First-principles data

Calculations on GaZn2SbSO5 (space group P1, No. 1) with r2SCAN (remark: without LO-TO splitting) yield a top zone-centre optical mode of 666 cm⁻¹.
With PBEsol, we obtain for TaNbRuN3 (space group Amm2, No. 38) a wavenumber of the lowest-lying optical phonon at the Brillouin zone centre (negative if imaginary) of -99.15 cm⁻¹.